First-principles data

crystal & symmetry & case & functional & remark & result & experimental value \\
\hline
orthorhombic Tb4Zn5Ge6 & Cmc21 & - & DFT (r2SCAN) & - & modulus of rigidity 43 GPa; Young's modulus 110 GPa & - \\
tetragonal Ag2MgGeO4 & I-4 & Fe_i defect & the study of a defect (r2SCAN, against HSE06's band edges) & - & defect formation energy E_f (E_F at midgap, most favorable chemical potentials) 3.81 eV; interstitial E_f at E_F = E_g/2 (elemental chemical potential) 0.07 eV & - \\
monoclinic Ba2SrUO6 & P21/c & - & r2SCAN+rVV10 & - & net magnetic moment μ 0.00 μ_B/atom & - \\
triclinic In7VSe20 (1-10) surface & P1 & - & r2SCAN+rVV10 & - & γ_surf 0.15 J/m² & - \\
monoclinic Ag3CdF6 & P21/c & - & r2SCAN+rVV10 & - & maximum local magnetic moment 0.50 μ_B; magnetisation μ_0M 0.00 T; magnetic energy difference ΔE = E_other − E_FM (lowest-energy other order) -3 meV per magnetic atom & - \\
ThCuPO & P4/nmm & - & r2SCAN+rVV10 & - & net magnetic moment μ 0.00 μ_B/atom & - \\
monoclinic FeRe2O8 & C2/m & - & r2SCANh & - & maximum local magnetic moment 3.50 μ_B; magnetisation μ_0M 0.26 T; magnetic energy difference ΔE = E_other − E_FM (lowest-energy other order) 0.0 meV per magnetic atom & - \\
monoclinic CoAs2 & P21/c & - & DFT (r2SCAN) & - & mass per unit volume 7.54 g cm⁻³; decomposition energy (negative if stable) -24 meV/atom; cohesive energy of the solid 3.77 eV/atom & density = 7.479 g/cm³ (deformed marcasite, 299 K) \\
monoclinic MnSbSe4 & C2/m & - & optB86b-vdW & the magnetic order is undecided & net magnetic moment μ 0.40 μ_B/atom & - \\
cubic W3Re & Fm-3m & - & DFT (PBEsol) & - & formation energy from the elements 0.05 eV/atom & - \\
cubic InAl3P4 & P-43m & Cu_In defect & the study of a defect (r2SCAN, along one configuration coordinate) & - & defect emission linewidth (FWHM) at T = 300 K 0.24 eV; Huang-Rhys factor of the defect 5.0 & - \\
tetragonal Fe6GeSi & P4/mmm & - & DFT (r2SCAN) & - & net magnetic moment μ 1.78 μ_B/atom & - \\
triclinic RhSb16Si16Te47 & P1 & - & r2SCAN+rVV10 & - & computed energy gap 0.00 eV & - \\
Cd3TeO6 & P21/c & - & r2SCAN+rVV10 & - & mean atomic volume 12.4 Å^3/atom & - \\
cubic Ga8SbAs7 & F-43m & - & hybrid DFT (HSE06) & - & mean atomic volume 23.7 Å^3/atom & - \\
monoclinic Pt2Bi3Sb (001) surface & P21 & - & r2SCAN+rVV10 & - & γ_surf 0.87 J/m² & - \\
Rb2SrV4O12 & P4/nbm & - & r2SCAN+U & - & net magnetic moment μ 0.00 μ_B/atom & - \\
tetragonal MgCdZn2Te4 & I-4 & - & hybrid DFT (HSE06) & - & computed smallest direct band-gap energy E_g,dir 2.29 eV & - \\
cinnabar HgTe & - & - & HSE06+D3 & - & net magnetic moment μ 0.00 μ_B/atom & - \\
scheelite-type ZrGeO4 & - & - & G₀W₀@r2SCAN & - & computed fundamental band gap from G₀W₀ 6.30 eV & - \\
tetragonal La5Ga3F & P4/ncc & ISPIN = 1 & DFT (r2SCAN) & - & formation energy from the elements -1.14 eV/atom & - \\
Sc5Cu4Ag & P4/mmm & - & r2SCAN+rVV10 & - & mean atomic volume 17.3 Å^3/atom & - \\
KAuGa3 & I4mm & - & r2SCAN+rVV10 & - & modulus of rigidity 23 GPa; Young's modulus 61 GPa & - \\
orthorhombic BaSrAg & Pbca & - & DFT (r2SCAN) & - & mass per unit volume 4.30 g cm⁻³; cohesive energy of the solid 2.40 eV/atom & - \\